monoclinic In<sub>3</sub>Rh<sub>2</sub>Ba<sub>4</sub> (space group C2/m) | r²SCAN | In 5p electron count per atom (filled states): 2.5 | In 5p-band center vs. E<sub>F</sub> (occupied states): -1.82 eV
cubic AmNaCs<sub>2</sub>F<sub>6</sub> (space group Fm-3m) | r²SCAN | F 2p electron count per atom (filled states): 5.7 | DOS-weighted average of E − E<sub>VBM</sub> over occupied F 2p states: -4.64 eV
trigonal PaKRbCl<sub>6</sub> (space group P-31c) | r2SCAN+rVV10 | Rb 4p electron count per atom (filled states): 6.0 | DOS-weighted average of E − E<sub>VBM</sub> over occupied Rb 4p states: -11.26 eV | K 3p electron count per atom (filled states): 6.0 | DOS-weighted average of E − E<sub>VBM</sub> over occupied K 3p states: -13.98 eV | Pa 6d electron count per atom (filled states): 2.1 | Pa 5f electron count per atom (filled states): 1.8
LaMgPdSi2 (space group I-4m2) | r²SCAN | Si 3p electron count per atom (filled states): 3.2 | Si 3p-band center vs. E<sub>F</sub> (occupied states): -2.90 eV
orthorhombic AsPS<sub>3</sub> (space group Ima2) | r2SCAN+rVV10 | As 4s electron count per atom (filled states): 1.8 | DOS-weighted average of E − E<sub>VBM</sub> over occupied As 4s states: -10.02 eV | As 4p electron count per atom (filled states): 2.8 | P 3p electron count per atom (filled states): 2.9 | S 3p electron count per atom (filled states): 4.4 | DOS-weighted average of E − E<sub>VBM</sub> over occupied S 3p states: -2.62 eV
tetragonal Fe<sub>5</sub>Mn<sub>2</sub>SiB<sub>2</sub> (space group P4/mbm) | r²SCAN | Mn 3d electron count per atom (filled states): 5.6 | Mn 3d-band center vs. E<sub>F</sub> (occupied states): -3.22 eV | Fe 3d electron count per atom (filled states): 6.9 | Fe 3d-band center vs. E<sub>F</sub> (occupied states): -2.58 eV | Si 3p electron count per atom (filled states): 3.0 | Si 3p-band center vs. E<sub>F</sub> (occupied states): -4.94 eV
Mn4Co3Ru (space group Pmmm) | r²SCAN | Mn 3d electron count per atom (filled states): 5.7 | Mn 3d-band center vs. E<sub>F</sub> (occupied states): -2.21 eV | Co 3d electron count per atom (filled states): 7.9 | Co 3d-band center vs. E<sub>F</sub> (occupied states): -1.77 eV | Ru 4d electron count per atom (filled states): 7.4 | Ru 4d-band center vs. E<sub>F</sub> (occupied states): -2.90 eV
tetragonal MnK<sub>2</sub>GeTe<sub>4</sub> (space group I-42m) | r2SCAN+rVV10 | K 3p electron count per atom (filled states): 6.0 | DOS-weighted average of E − E<sub>VBM</sub> over occupied K 3p states: -13.91 eV | Mn 3d electron count per atom (filled states): 5.4 | DOS-weighted average of E − E<sub>VBM</sub> over occupied Mn 3d states: -2.85 eV | Ge 4s electron count per atom (filled states): 1.4 | DOS-weighted average of E − E<sub>VBM</sub> over occupied Ge 4s states: -8.92 eV
La2Fe3IrGe4 (space group P-4m2) | r²SCAN | Ir 5d electron count per atom (filled states): 8.1 | Ir 5d-band center vs. E<sub>F</sub> (occupied states): -3.10 eV | Ge 4s electron count per atom (filled states): 1.4 | Ge 4s-band center vs. E<sub>F</sub> (occupied states): -9.19 eV | Ge 4p electron count per atom (filled states): 3.1 | Ge 4p-band center vs. E<sub>F</sub> (occupied states): -3.26 eV
monoclinic C<sub>4</sub>H<sub>16</sub>I<sub>4</sub>N<sub>2</sub>O<sub>2</sub>Pb (space group P2<sub>1</sub>/c) | r2SCAN+rVV10 | N 2p electron count per atom (filled states): 3.9 | DOS-weighted average of E − E<sub>VBM</sub> over occupied N 2p states: -8.74 eV | H 1s electron count per atom (filled states): 0.6 | DOS-weighted average of E − E<sub>VBM</sub> over occupied H 1s states: -7.02 eV | Pb 6s electron count per atom (filled states): 2.0 | DOS-weighted average of E − E<sub>VBM</sub> over occupied Pb 6s states: -7.10 eV
cubic Cu<sub>4</sub>MgSb (space group F-43m) | r²SCAN | Cu 3d electron count per atom (filled states): 9.8 | Cu 3d-band center vs. E<sub>F</sub> (occupied states): -3.36 eV | Sb 5s electron count per atom (filled states): 1.8 | Sb 5s-band center vs. E<sub>F</sub> (occupied states): -9.87 eV | Sb 5p electron count per atom (filled states): 4.0 | Sb 5p-band center vs. E<sub>F</sub> (occupied states): -4.40 eV
triclinic Mn<sub>3</sub>O<sub>5</sub> (space group P-1) | r2SCAN+U | Mn 3d electron count per atom (filled states): 4.9 | Mn 3d-band center vs. E<sub>F</sub> (occupied states): -4.78 eV | O 2p electron count per atom (filled states): 5.0 | O 2p-band center vs. E<sub>F</sub> (occupied states): -4.52 eV
orthorhombic Pt<sub>6</sub>CoGe (space group Fmmm) | r²SCAN | Co 3d electron count per atom (filled states): 7.6 | Co 3d-band center vs. E<sub>F</sub> (occupied states): -2.41 eV | Pt 5d electron count per atom (filled states): 9.0 | Pt 5d-band center vs. E<sub>F</sub> (occupied states): -3.36 eV | Ge 4s electron count per atom (filled states): 1.4 | Ge 4s-band center vs. E<sub>F</sub> (occupied states): -9.81 eV
C13H9AlBCl6N (space group P-1) | r2SCAN+rVV10 | B 2p electron count per atom (filled states): 1.3 | DOS-weighted average of E − E<sub>VBM</sub> over occupied B 2p states: -5.61 eV | C 2p electron count per atom (filled states): 2.8 | DOS-weighted average of E − E<sub>VBM</sub> over occupied C 2p states: -4.95 eV | Cl 3p electron count per atom (filled states): 5.4 | DOS-weighted average of E − E<sub>VBM</sub> over occupied Cl 3p states: -2.53 eV
orthorhombic MnSe (space group Amm2) | r²SCAN | Mn 3d electron count per atom (filled states): 5.4 | DOS-weighted average of E − E<sub>VBM</sub> over occupied Mn 3d states: -3.18 eV | Se 4p electron count per atom (filled states): 5.0 | DOS-weighted average of E − E<sub>VBM</sub> over occupied Se 4p states: -3.11 eV
hexagonal Fe<sub>6</sub>MgP<sub>4</sub> (space group P-6m2) | r²SCAN | Fe 3d electron count per atom (filled states): 6.9 | Fe 3d-band center vs. E<sub>F</sub> (occupied states): -2.74 eV | P 3p electron count per atom (filled states): 3.9 | P 3p-band center vs. E<sub>F</sub> (occupied states): -5.23 eV
cubic GaFeMnNb (space group F-43m) | r²SCAN | Nb 4d electron count per atom (filled states): 4.5 | Nb 4d-band center vs. E<sub>F</sub> (occupied states): -2.59 eV | Mn 3d electron count per atom (filled states): 5.6 | Mn 3d-band center vs. E<sub>F</sub> (occupied states): -2.91 eV | Fe 3d electron count per atom (filled states): 6.7 | Fe 3d-band center vs. E<sub>F</sub> (occupied states): -2.65 eV
monoclinic MnEuTlS<sub>3</sub> (space group P2<sub>1</sub>/m) | r²SCAN | Tl 6s electron count per atom (filled states): 1.9 | Tl 6s-band center vs. E<sub>F</sub> (occupied states): -5.10 eV | Tl 6p electron count per atom (filled states): 0.9 | Eu 5d electron count per atom (filled states): 1.6 | Eu 4f electron count per atom (filled states): 6.7 | Eu 4f-band center vs. E<sub>F</sub> (occupied states): -0.54 eV
CrThO4(IO3)2 (space group P212121) | r²SCAN | Cr 3d electron count per atom (filled states): 3.9 | DOS-weighted average of E − E<sub>VBM</sub> over occupied Cr 3d states: -3.58 eV | Th 6d electron count per atom (filled states): 1.3 | DOS-weighted average of E − E<sub>VBM</sub> over occupied Th 6d states: -3.60 eV | Th 5f electron count per atom (filled states): 0.6 | DOS-weighted average of E − E<sub>VBM</sub> over occupied Th 5f states: -2.25 eV
orthorhombic Pt<sub>2</sub>NiCo<sub>5</sub> (space group Pbam) | r²SCAN | Co 3d electron count per atom (filled states): 7.7 | Co 3d-band center vs. E<sub>F</sub> (occupied states): -2.83 eV | Ni 3d electron count per atom (filled states): 8.8 | Ni 3d-band center vs. E<sub>F</sub> (occupied states): -2.22 eV | Pt 5d electron count per atom (filled states): 9.1 | Pt 5d-band center vs. E<sub>F</sub> (occupied states): -4.04 eV
FrV5Te8 (space group C2/m) | r2SCAN+rVV10 | V 3d electron count per atom (filled states): 3.8 | V 3d-band center vs. E<sub>F</sub> (occupied states): -1.66 eV | Te 5s electron count per atom (filled states): 1.8 | Te 5s-band center vs. E<sub>F</sub> (occupied states): -11.28 eV | Te 5p electron count per atom (filled states): 4.5 | Te 5p-band center vs. E<sub>F</sub> (occupied states): -2.89 eV
ZrNi5Sb (space group P4/mmm) | r²SCAN | Zr 4d electron count per atom (filled states): 3.2 | Zr 4d-band center vs. E<sub>F</sub> (occupied states): -3.30 eV | Ni 3d electron count per atom (filled states): 8.9 | Ni 3d-band center vs. E<sub>F</sub> (occupied states): -2.20 eV | Sb 5s electron count per atom (filled states): 1.7 | Sb 5s-band center vs. E<sub>F</sub> (occupied states): -10.48 eV
orthorhombic PdTa<sub>2</sub> (space group Fmmm) | r²SCAN | Ta 5d electron count per atom (filled states): 4.0 | Ta 5d-band center vs. E<sub>F</sub> (occupied states): -2.12 eV | Pd 4d electron count per atom (filled states): 9.2 | Pd 4d-band center vs. E<sub>F</sub> (occupied states): -3.67 eV
orthorhombic Mo<sub>3</sub>YBa<sub>4</sub>O<sub>12</sub> (space group Immm) | r2SCAN+U | O 2p electron count per atom (filled states): 5.0 | DOS-weighted average of E − E<sub>VBM</sub> over occupied O 2p states: -3.62 eV
tetragonal PtPd<sub>9</sub>Hf<sub>2</sub> (space group P4/mmm) | r²SCAN | Hf 5d electron count per atom (filled states): 2.7 | Hf 5d-band center vs. E<sub>F</sub> (occupied states): -3.31 eV | Pd 4d electron count per atom (filled states): 9.3 | Pd 4d-band center vs. E<sub>F</sub> (occupied states): -2.99 eV | Pt 5d electron count per atom (filled states): 9.1 | Pt 5d-band center vs. E<sub>F</sub> (occupied states): -2.44 eV
hexagonal Ga<sub>3</sub>FeY<sub>3</sub>Ge<sub>2</sub> (space group P-62m) | r²SCAN | Ga 4p electron count per atom (filled states): 2.2 | Ga 4p-band center vs. E<sub>F</sub> (occupied states): -3.29 eV | Ge 4s electron count per atom (filled states): 1.3 | Ge 4s-band center vs. E<sub>F</sub> (occupied states): -8.77 eV | Ge 4p electron count per atom (filled states): 3.0 | Ge 4p-band center vs. E<sub>F</sub> (occupied states): -2.68 eV
monoclinic Ti<sub>6</sub>Sr<sub>2</sub>O<sub>11</sub>N<sub>2</sub> (space group Cm) | r²SCAN | Ti 3d electron count per atom (filled states): 2.0 | DOS-weighted average of E − E<sub>VBM</sub> over occupied Ti 3d states: -3.47 eV | O 2p electron count per atom (filled states): 5.0 | DOS-weighted average of E − E<sub>VBM</sub> over occupied O 2p states: -3.07 eV | N 2p electron count per atom (filled states): 4.1 | DOS-weighted average of E − E<sub>VBM</sub> over occupied N 2p states: -1.62 eV
YPdTeO6 (space group P-31c) | r²SCAN | Te 5p electron count per atom (filled states): 1.2 | DOS-weighted average of E − E<sub>VBM</sub> over occupied Te 5p states: -6.95 eV | O 2p electron count per atom (filled states): 5.0 | DOS-weighted average of E − E<sub>VBM</sub> over occupied O 2p states: -4.10 eV
monoclinic Nb<sub>2</sub>PuO<sub>8</sub> (space group C2/m) | r2SCAN+U | O 2p electron count per atom (filled states): 4.6 | DOS-weighted average of E − E<sub>VBM</sub> over occupied O 2p states: -2.47 eV
trigonal Al<sub>2</sub>Cu<sub>3</sub>PdHf<sub>2</sub> (space group P3m1) | r²SCAN | Hf 5d electron count per atom (filled states): 3.1 | Hf 5d-band center vs. E<sub>F</sub> (occupied states): -2.60 eV | Pd 4d electron count per atom (filled states): 9.2 | Pd 4d-band center vs. E<sub>F</sub> (occupied states): -4.21 eV | Cu 3d electron count per atom (filled states): 9.6 | Cu 3d-band center vs. E<sub>F</sub> (occupied states): -3.78 eV
rhombohedral Fe<sub>6</sub>MnCr (space group R-3m) | r²SCAN | Cr 3d electron count per atom (filled states): 5.0 | Cr 3d-band center vs. E<sub>F</sub> (occupied states): -3.09 eV | Mn 3d electron count per atom (filled states): 5.8 | Mn 3d-band center vs. E<sub>F</sub> (occupied states): -1.97 eV | Fe 3d electron count per atom (filled states): 6.7 | Fe 3d-band center vs. E<sub>F</sub> (occupied states): -2.61 eV
Y3Mg3IrCuZn (space group P-6) | r²SCAN | Zn 3d electron count per atom (filled states): 10 | Zn 3d-band center vs. E<sub>F</sub> (occupied states): -7.20 eV